{"compound": "dissociative step Si2Cl6* → 2 SiCl3* on the Si-terminated NbSi2(10-12) slab precovered to 7.8 Cl nm⁻²", "system": "lateral cell area: 1.53 nm²", "method": "RPBE//rev-vdW-DF2", "remark": "the surface itself rearranges; the layer rearranges into a lower form than its reference; counts from the reactant's rearranged layer; the top may be too high, as its layer is in a higher form than the reactant's; only an estimate, as no saddle converged; the reactant is unbound in this method, so this means little", "intrinsic activation energy of the surface step, from the adsorbed reactant [eV]": 5.77}
{"compound": "HCOOH* → HCOO* + H* on Mo(110) precovered with 2.7 CH2CHCH2/nm²", "system": "lateral cell area: 1.12 nm²", "method": "r2SCAN+rVV10//rev-vdW-DF2", "remark": "the same calculation in rev-vdW-DF2 missed its lab check on clean surfaces' barriers; further bonds break past the saddle", "intrinsic activation energy of the surface step, from the adsorbed reactant [eV]": 0.41, "activation energy of the reverse reaction from the separately adsorbed products [eV]": 1.83, "ETS(covered) − ETS(clean), both relative to the gas phase [eV]": -0.02}
{"compound": "the reaction CH3CH2OH* → CH2CH2OH* + H* on Ru(0001) precovered with 1.3 dmpd per nm²", "system": "1.59 nm² cell, dmpd: 2,4-dimethylpentadienyl", "method": "RPBE//rev-vdW-DF2", "remark": "the reactant is unbound in this method, so this means little", "intrinsic activation energy of the surface step, from the adsorbed reactant [eV]": 0.96}
{"compound": "the reaction CH3C(O)CHC(CH2)O* → CH3CCHC(CH2)O* + O* on Al-terminated Ni2Al3(10-11)", "method": "RPBE//rev-vdW-DF2", "intrinsic activation energy of the surface step, from the adsorbed reactant [eV]": 0.41}
{"compound": "(CH3)2NNH2* → CH3N(CH2)NH2* + H* on Rh(111) precovered with 9.9 CO/nm²", "system": "lateral cell area: 1.01 nm²", "method": "optB88-vdW//rev-vdW-DF2", "remark": "the same calculation in rev-vdW-DF2 missed its lab check on clean surfaces' barriers; the layer rearranges into a higher form than its reference, and a lower one may exist", "intrinsic activation energy of the surface step, from the adsorbed reactant [eV]": 0.82, "ETS(covered) − ETS(clean), both relative to the gas phase [eV]": 0.08}
{"compound": "the reaction SiClI* → SiCl* + I* on Si-terminated HfSi(210) (axes b < c < a)", "method": "rev-vdW-DF2", "remark": "this method missed its lab check", "intrinsic activation energy of the surface step, from the adsorbed reactant [eV]": 0.12}
{"compound": "the reaction Al(C2H5)3Cl* → Al(C2H5)3* + Cl* on Al-terminated D023-ZrAl3(110)", "method": "optB88-vdW//rev-vdW-DF2", "remark": "the same calculation in rev-vdW-DF2 missed its lab check; only an estimate, as no saddle converged; further bonds break past the saddle", "intrinsic activation energy of the surface step, from the adsorbed reactant [eV]": 0.31}
{"compound": "the reaction Ir(C2H4)2(acac)* → Ir(C2H4)(acac)* + C2H4* on Ir(211) precovered with 2.2 Si per nm²", "system": "1.82 nm² cell, acac: acetylacetonate", "method": "r2SCAN+rVV10//rev-vdW-DF2", "remark": "the same calculation in rev-vdW-DF2 missed its lab check on clean surfaces' barriers; an adsorbed state may be short-lived; only an estimate, as no saddle converged", "intrinsic activation energy of the surface step, from the adsorbed reactant [eV]": 0.67}
{"compound": "CH3O(a) → CH3(a) + O(a) on HfN(100)-Hf/N", "method": "optB88-vdW//rev-vdW-DF2", "remark": "the same calculation in rev-vdW-DF2 missed its lab check", "intrinsic activation energy of the surface step, from the adsorbed reactant [eV]": 1.93}
{"compound": "elementary step COOH* → CO* + OH* over Al/Cu-terminated η2-CuAl(001) with lattice axes ordered b < c < a", "method": "r2SCAN+rVV10//rev-vdW-DF2", "remark": "the same calculation in rev-vdW-DF2 missed its lab check", "intrinsic activation energy of the surface step, from the adsorbed reactant [eV]": 0.70}
{"compound": "nitrogen transfer to the surface (CH3C(CH2)(CH3)N* → CH3C(CH2)CH3* + N*) on Si-terminated Mo3Si(110) with an initial Si adatom density of 14.8 nm⁻²", "system": "lateral cell area: 1.35 nm²", "method": "optB88-vdW//rev-vdW-DF2", "remark": "the same calculation in rev-vdW-DF2 missed its lab check on clean surfaces' barriers; the surface itself rearranges; an adsorbed state may be short-lived; the layer has a lower arrangement that the search missed; the layer rearranges into a lower form than its reference; the barrier may be too low, as DFT didn't follow the whole path", "intrinsic activation energy of the surface step, from the adsorbed reactant [eV]": 0.92}
{"compound": "the reaction SiH3CH3* → CH3* + SiH3* on Si-terminated CoSi2(111) precovered with 1.3 iPr-amd per nm²", "system": "1.49 nm² cell, iPr-amd: N,N'-diisopropylacetamidinate", "method": "rev-vdW-DF2", "remark": "this method missed its lab check on clean surfaces' barriers", "intrinsic activation energy of the surface step, from the adsorbed reactant [eV]": 1.78, "activation energy of the reverse reaction from the separately adsorbed products [eV]": 2.27, "Ea,app (from the gas-phase reactant) [eV]": 1.51}
{"compound": "surface reaction CH3CHCH3* → CH3CHCH2* + H* over θ-CuAl2(101) (Al/Cu termination)", "method": "RPBE//rev-vdW-DF2", "intrinsic activation energy of the surface step, from the adsorbed reactant [eV]": 1.49}
{"compound": "the reaction Ti(N(CH3)2)3(Cp)* → Ti(cyclo[CCHCHCHCH])(N(CH3)2)3* + H* on Si-terminated C54-TiSi2(111) precovered with 13.2 H per nm²", "system": "1.82 nm² cell", "method": "r2SCAN+rVV10//rev-vdW-DF2", "remark": "the same calculation in rev-vdW-DF2 missed its lab check on clean surfaces' barriers; the surface itself rearranges; the layer rearranges into a lower form than its reference; the layer has a lower arrangement that the search missed; counts from the reactant's rearranged layer; the top may be too high, as its layer is in a higher form than the reactant's; the search may have missed a lower arrangement of the layer; may include a further rebuilding of the surface", "intrinsic activation energy of the surface step, from the adsorbed reactant [eV]": 1.11}
{"compound": "reaction Pt(CH2CHCH2)2* → Pt(CH2CHCH2)(CH2CHCH)* + H* on Si-terminated PtSi(011) (axes b < a < c) precovered with 3.8 N(CH3)2 per nm²", "system": "lateral cell area: 1.58 nm²", "method": "rev-vdW-DF2", "remark": "this method missed its lab check on clean surfaces' barriers", "intrinsic activation energy of the surface step, from the adsorbed reactant [eV]": 1.45, "Ea,app (from the gas-phase reactant) [eV]": -0.38}
{"compound": "formation of Rh(CO)2* and Cl* from RhCl(CO)2* on the Al/Rh-terminated RhAl(110) slab with H preadsorbed at an areal density of 11.9 nm⁻²", "system": "lateral cell area: 1.01 nm²", "method": "optB88-vdW//rev-vdW-DF2", "remark": "the same calculation in rev-vdW-DF2 missed its lab check on clean surfaces' barriers; the barrier may be too high, as the path starts above the reactants' lowest state; the saddle has no imaginary mode on a rigid slab", "intrinsic activation energy of the surface step, from the adsorbed reactant [eV]": 0.65, "Ea,app (from the gas-phase reactant) [eV]": -2.35}
{"compound": "formation of NH2* and H* from NH3* on the Al/Co-terminated CoAl(110) slab with I preadsorbed at an areal density of 3.3 nm⁻²", "system": "lateral cell area: 0.91 nm²", "method": "optB88-vdW//rev-vdW-DF2", "remark": "the same calculation in rev-vdW-DF2 missed its lab check on clean surfaces' barriers", "intrinsic activation energy of the surface step, from the adsorbed reactant [eV]": 0.93, "activation energy of the reverse reaction from the separately adsorbed products [eV]": 1.44, "ETS(covered) − ETS(clean), both relative to the gas phase [eV]": -0.15}
{"compound": "reaction SiH3CH3* → CH3* + SiH3* on the Ni/Si termination of NiSi(111) precovered by Cp at 1.9 per nm²", "system": "lateral cell area: 1.54 nm²", "method": "r2SCAN+rVV10//rev-vdW-DF2", "remark": "the same calculation in rev-vdW-DF2 missed its lab check on clean surfaces' barriers; an adsorbed state may be short-lived; only an estimate, as no saddle converged", "intrinsic activation energy of the surface step, from the adsorbed reactant [eV]": 0.80}
{"compound": "breakdown of CH3C(CH)O already adsorbed on platinum (111) into CH3CO* and CH*", "method": "r2SCAN+rVV10//rev-vdW-DF2", "remark": "the same calculation in rev-vdW-DF2 missed its lab check", "intrinsic activation energy of the surface step, from the adsorbed reactant [eV]": 0.77}
{"compound": "formation of IrF5* and F* from IrF6* on the Al/Ir-terminated IrAl(110) slab with H preadsorbed at an areal density of 7.8 nm⁻²", "system": "lateral cell area: 1.02 nm²", "method": "RPBE//rev-vdW-DF2", "remark": "the layer rearranges into a higher form than its reference, and a lower one may exist; an adsorbed state may be short-lived", "intrinsic activation energy of the surface step, from the adsorbed reactant [eV]": 0.00}
{"compound": "SiH2Cl2* dissociating into SiH2Cl* and Cl* on Ru/Si-terminated RuSi (CsCl type) (110) precovered with 16.5 Ru per square nanometre", "system": "lateral cell area: 0.97 nm²", "method": "optB88-vdW//rev-vdW-DF2", "remark": "the same calculation in rev-vdW-DF2 missed its lab check on clean surfaces' barriers; the program warned about an electronic state; an adsorbed state may be short-lived; it may split as it lands; the surface itself rearranges; a lower path, on which other bonds change too, may exist; the path may rise further; only an estimate, as no saddle converged", "intrinsic activation energy of the surface step, from the adsorbed reactant [eV]": 0.46}
{"compound": "reaction Co(tmeda)Cl2* → Co(CH3N(CH2)CH2CH2N(CH3)CH3)Cl2* + H* on Co/Si-terminated CoSi(100) precovered with 2.6 N(CH3)2 per nm²", "system": "1.56 nm² cell, tmeda: tetramethylethylenediamine", "method": "r2SCAN+rVV10//rev-vdW-DF2", "remark": "the same calculation in rev-vdW-DF2 missed its lab check on clean surfaces' barriers; the energy of spin polarization is rev-vdW-DF2's; an adsorbed state may be short-lived; the barrier may be far too high, as the path may not begin at the reactant's lowest pose; the slab's lower magnetic state isn't used", "intrinsic activation energy of the surface step, from the adsorbed reactant [eV]": 1.47}
{"compound": "PF* dissociation step to F* + P* on tetragonal-phase MoSi2(110), Mo/Si termination", "method": "r2SCAN+rVV10//rev-vdW-DF2", "remark": "the same calculation in rev-vdW-DF2 missed its lab check; the saddle is mainly another motion than the bond's breaking", "intrinsic activation energy of the surface step, from the adsorbed reactant [eV]": 0.24}
{"compound": "reaction Al(N(CH3)2)3* → Al(N(CH3)2)2* + N(CH3)2* on Al/Sc-terminated Al3Sc(111) precovered with 3.4 N(CH3)2 per nm²", "system": "lateral cell area: 2.03 nm²", "method": "optB88-vdW//rev-vdW-DF2", "remark": "the same calculation in rev-vdW-DF2 missed its lab check on clean surfaces' barriers; the layer rearranges into a higher form than its reference, and a lower one may exist", "intrinsic activation energy of the surface step, from the adsorbed reactant [eV]": 0.58}
{"compound": "I atom transfer from adsorbed Al(CH2CHCH2)I2 to the Al-terminated NiAl(100) surface, leaving Al(CH2CHCH2)I*", "method": "rev-vdW-DF2", "remark": "this method missed its lab check", "intrinsic activation energy of the surface step, from the adsorbed reactant [eV]": 0.09, "Ea,app (from the gas-phase reactant) [eV]": -3.67}